α-quartz SiO2 (P3221), Ga on Si's site next to interstitial Cu, charge 0, atom: O with 1 Si at 1.61 Å, 1 Ga at 1.87 Å and 1 Cu at 2.01 Å, 1.9 Å from the defect | PBEsol ΔSCF on r2SCAN geometries (remark: such values missed their lab check) | O 1s core-level shift relative to the perfect crystal: -0.64 eV
(110)-oriented silicon with H termination (1 H per surface Si), reaction Si-H* + AlMe3 → Si-AlMe2* + CH4 (ligand exchange on a hydrogen-ended surface), slab area 1.25 nm² per cell | rev-vdW-DF2//r2SCAN+rVV10 (remark: not checked against measurements) | energy change on reactant adsorption (adsorbed minus separated): -0.47 eV | ΔE_rxn (separated reactants → separated products): -0.67 eV | ΔE_rxn from separated reactants to products still adsorbed on the surface: -0.83 eV | energy change on desorption of the product molecule (adsorbed → gas): 0.15 eV
5-atom Nb cluster on the hydroxylated α-Al2O3(0001) surface (bridging OH density 15.3 nm⁻²), most stable structure located, not reacted with the substrate | r2SCAN+rVV10 (remark: this method missed its lab check; rests on an intact structure that is metastable against reacting with the surface) | cluster binding energy per atom vs. separated adatoms on the surface (positive = bound): 2.56 eV | E_form per atom (vs. bulk metal): 2.74 eV | Eb/n relative to isolated gas-phase atoms (positive = bound): 4.02 eV | energy to split into supported clusters of 3 and 2 atoms: 4.85 eV
monoclinic hafnium(IV) oxide, N at an interstitial site next to Zr at the Hf position, charge +2, spin 1/2, about C1 symmetry, nucleus: O with 3 Hf at 2.08 to 2.26 Å and 1 Zr at 2.20 Å, 2.42 Å from the atom with the most spin | DD-PBE0 on HSE06 geometries | ¹⁷O isotropic hyperfine coupling constant: -12.6 MHz | ¹⁷O anisotropic hfi parameter (A∥ − a)/2: -3.58 MHz | e²qQ/h for ¹⁷O: -1.14 MHz | Voronoi spin population of the atom: 0.020 electrons
rearranged NH2- and NH-terminated amorphous Si3N4 surface at an adsorbed HF coverage of 1.7 nm⁻², 1.16 nm^2 surface supercell | r2SCAN+rVV10 (remark: a rebuilt layer, which a real surface needn't reach; one patch of a glass that a learned potential made; the starting surface has a lower form) | number of severed backbonds in the slab cell: 7
4H-SiC (P63mc), Ga on Si's site next to interstitial O, in its lowest form at each charge | DD-r2SCAN (remark: the pair may not be bound; not checked against measurements) | (0/−) acceptor level above the valence band: 1.79 eV | shift per unit pressure of the (0/-1) defect level measured from the valence band edge, ET − EV: 1 meV/GPa | ∂(E_CBM − ε(0/-1))/∂P: 2 meV/GPa
an adlayer of atomic H on Al/Cu-terminated η2-CuAl(001) (axes b < c < a), 1.23 nm² cell | rev-vdW-DF2 (remark: not checked against measurements) | mean reaction energy per adsorbate for forming the adlayer from H2(g), at 0.8 nm⁻²: -0.21 eV | mean reaction energy per adsorbate for forming the adlayer from H2(g), at 4.1 nm⁻²: -0.06 eV | mean reaction energy per adsorbate for forming the adlayer from H2(g), at 6.5 nm⁻²: -0.02 eV | mean reaction energy per adsorbate for forming the adlayer from H2(g), at 8.1 nm⁻²: -0.01 eV
gas-phase reaction Nb((CH3)3CN)(N(CH3)2)3 + BCl3 ⟶ Nb(BCl2NC(CH3)3)(N(CH3)2)3Cl, an addition | ωB97M-V//ωB97X-D3(BJ) (remark: not checked against measurements) | H(TS) − ΣH(isolated starting reactants) at 298 K for step 2 of 2 on the singlet path: -98.9 kJ mol⁻¹
CH2CHCH2(ads) → CH2CHCH(ads) + H(ads) on the Pt(111) surface | harmonic transition-state theory on rev-vdW-DF2 (remark: this method missed its lab check on barriers) | log₁₀ of the forward rate constant kf (s⁻¹) at 200 °C: 5.3 | log₁₀ of the forward rate constant kf (s⁻¹) at 300 °C: 6.6 | log₁₀ of the forward rate constant kf (s⁻¹) at 400 °C: 7.6 | lg(k_rev/s⁻¹) at 300 °C, site-normalised, unit coverages: 6.5
bare (101) surface of anatase TiO2, C atom (in C6H14N; bonded to H, N and 2 C; C-N 1.47 Å, C-C 1.53 to 1.54 Å) of the adsorbed product of the step SiH3* → SiH2* + H* (earlier: SiH3(NiPr2) dissociates at its bond to NiPr2), 0.86 nm⁻² coverage | r2SCAN+rVV10 (remark: the product may have lower forms) | length of the C–H bond: 1.10 angstrom | vertical position with respect to the top non-H surface atom prior to adsorption: 2.0 angstrom
amorphous Ga-Zn oxide (Ga:Zn = 2:1), O atom (of a hydroxyl; neighbours Ga at 1.89 Å (which has 4 O), Ga at 1.89 Å (4 O); H at 1.048 Å; 1.05 Å from the defect) at interstitial H (charge +1; as a hydroxyl; nearest metals Ga at 2.2 Å, Ga at 2.3 Å, Ga at 2.6 Å, Ga at 2.8 Å and Ga at 3.4 Å) | r2SCAN with a full core hole (remark: such values missed their lab check; a learned potential made the glass) | oxygen K-edge absorption threshold shift ΔE relative to the same atom in the absence of the defect: 1.25 eV | O K-edge absorption centroid shift relative to the same atom without the defect: 0.98 eV
gas-phase proton-transfer reaction HfI4 + CH3SH → Hf(CH3S)I3 + HI | PW6B95-D3(BJ)//ωB97X-D3(BJ) (remark: the same calculation in ωB97M-V missed its lab check on transition metals' reaction enthalpies) | reaction enthalpy ΔHr (298 K): 45.9 kJ mol⁻¹
ordered In0.125Al0.875N (Cm, monoclinic), Bi at the Al position, ordered alloy, Wyckoff position 2a, coordinated by 4 N at an average distance of 1.91 Å | HSE06 (remark: a charge may not be stable) | lower end of the stable charge-state range: -1 e
Si on N's site with added H near the interface of Si3N4 on the polar faces of GaN, 3.9 Å into the GaN from interface 1, the Ga face, (0001), of GaN against Si3N4 | HSE06 (remark: one site in one model; includes a wider rearrangement of the stack; its depth differs with its charge; not checked against measurements) | binding energy with respect to atomic H (positive = exothermic binding), q = +3 → +3: 1.47 eV | binding energy with respect to atomic H (positive = exothermic binding), q = +2 → +2: 2.10 eV | binding energy with respect to atomic H (positive = exothermic binding), q = +1 → +1: 2.35 eV | binding energy with respect to atomic H (positive = exothermic binding), q = 0 → 0: 2.42 eV | Eb vs. free H atom (EF = EV of GaN, positive when bound): 2.99 eV | E_bind(H) (isolated-atom reference, exothermic positive, EF at midgap of GaN): 1.47 eV
Si dangling bond (backed by two C and one O) with added H near the interface of SiO2 on 3C-SiC(001), 0.8 Å into the 3C-SiC from interface 2 | r2SCAN (remark: one site in one model; shallow levels aren't counted; a lower structure may be missing) | stable charge across the gap of 3C-SiC: 0.00 e
bare Ge(100), with buckled dimers (p(2×2)), etch step Br2(g) → 2 Br (each on 1 Ge) (Br2 breaking its Br-Br bond), 1.28 nm² cell | rev-vdW-DF2//r2SCAN+rVV10 (remark: not checked against measurements) | lowest-energy-product ΔE for the same dissociation, from separated reactants, bonding may differ from the equation: -3.60 eV
As vacancy near the interface of Al2O3 on As-terminated GaAs(001), 3.6 Å into the GaAs from interface 1, the upper As-terminated (001) face of GaAs against Al2O3, at a site bonded to 4 Ga | TASK (remark: one site in one model; includes a wider rearrangement of the stack; the defect moves or rebonds away from this site; not converged with the cell's size; the same calculation in HSE06 missed its lab check) | effective correlation energy U (negative for negative-U behavior), charge state 0: 0.11 eV
aqueous cleavage of the Ge-Ge bond of Ge(OGeH3)2(GeH3)-GeH3 (a cluster model of germanium under its native oxide) by F⁻, 3 additional explicit water molecules, 1 M etchant, direct pathway without adduct formation | r2SCAN-D4/SMD//B3LYP-D4 (remark: this method missed its lab check; ωB97M-V's barriers for Ge and SiGe are far above those from measured etch rates) | Δ‡G at 25 °C (greatest increase from the reactants or any preceding local minimum): 110.2 kJ mol⁻¹ | log10 k (Eyring, per bond, k in s⁻¹, 25 °C, 1 M etchant): -6.5
oxidation of the germanium model compound GeH2(GeH3)–GeH3 at its Ge–Ge bond by the HO2⁻ anion in water, single-step oxidation in 1 M etchant, 2 extra water molecules treated explicitly | r2SCAN-D4/SMD//B3LYP-D4 (remark: this method missed its lab check; ωB97M-V's barriers for Ge and SiGe are far above those from measured etch rates) | Δ‡G at 25 °C (greatest increase from the reactants or any preceding local minimum): 78.3 kJ mol⁻¹ | log10 k (Eyring, per bond, k in s⁻¹, 25 °C, 1 M etchant): -0.9
non-crystalline In2O3, O atom (bonded to 4 In; 4.00 Å from the defect) at interstitial H (charge -1; as a hydroxyl; nearest metals In at 2.6 Å, In at 2.7 Å, In at 2.7 Å, In at 2.9 Å and In at 3.5 Å) | LAK on r2SCAN geometries (remark: such values missed their lab check; a learned potential made the glass; it may ionize in a larger cell; metals trap two of the electrons, and in HSE06 such forms are almost never as stable as charge +1; includes a lasting rearrangement of the glass; the sign means little, as η is near 1) | C_Q(¹⁷O): -2.68 MHz
amorphous In-Ga mixed oxide with a molar In-to-Ga ratio of 2:1, In atom (bonded to 7 O; to 6 O without the defect; 3.25 Å from the defect) at interstitial H (charge -1; as a hydroxyl; nearest metals Ga at 2.6 Å, In at 2.7 Å, In at 2.7 Å, In at 2.8 Å and Ga at 3.0 Å) | r2SCAN (remark: such values missed their lab check, which had only other elements; a learned potential made the glass; it may ionize in a larger cell; metals trap two of the electrons, and in HSE06 such forms are almost never as stable as charge +1) | indium-115 quadrupolar coupling C_Q: -222 MHz | quadrupole asymmetry parameter η: 0.46
HfSiO4 (I41/amd), La on Hf's site next to a vacancy of O, charge -1 | r2SCAN (remark: such values missed their lab check) | initial-state O 1s core-level binding energy shift relative to the pristine crystal, averaged over 2 atoms at 3.4 Å from the defect center (lower value of 2 inequivalent site types at that distance): -0.50 eV | initial-state ΔEB(O 1s) w.r.t. perfect crystal (one atom at r = 3.4 Å from defect center, higher-valued of 2 site types at this r): -0.44 eV
the reaction Mo(PhMe)2* → Mo(PhMe)* + PhMe* on Mo(110) precovered with 9.1 O per nm², 1.75 nm² cell | harmonic transition-state theory on r2SCAN+rVV10//rev-vdW-DF2 (remark: the same calculation in rev-vdW-DF2 missed its lab check on clean surfaces' barriers; includes a transfer of charge that depends on the cell, and is probably overstated; the barrier may be too high, as the path starts above the reactants' lowest state; the path may rise further; only an estimate, as no saddle converged; may be too fast, as any rise to the separated fragments isn't counted) | log₁₀ of the forward rate constant kf (s⁻¹) at 200 °C: -3.2 | log₁₀ of the forward rate constant kf (s⁻¹) at 300 °C: -0.6 | log₁₀ of the forward rate constant kf (s⁻¹) at 400 °C: 1.2
second transition state in the aqueous cleavage of the Si-O bond of SiH3-OH by water (helped by H3PO4), 3 further explicit waters, etchant at 1 mol/L, associative path; at this point: Si-O breaks and H transfer | B3LYP-D4/C-PCM | Si–O_LG distance (LG: leaving group): 2.072 angstrom | imaginary frequency magnitude: 593 cm-1